{"formula": "tetragonal strontium titanate", "case": "vacancy on the Sr sublattice, charge -1, spin 1/2, about C1 symmetry, nucleus: Sr with 12 O at 2.62 to 2.87 Å, 2.72 Å from the atom with the most spin", "xc": "PBEsol on HSE06 geometries", "remark": "this charge is never the stable one; some of the distortion may be the host's own; the isotropic part lacks core polarization", "strontium-87 Fermi-contact hyperfine coupling [MHz]": 1.47, "axial hyperfine constant b(⁸⁷Sr) (with A∥ = a + 2b) [MHz]": 0.01}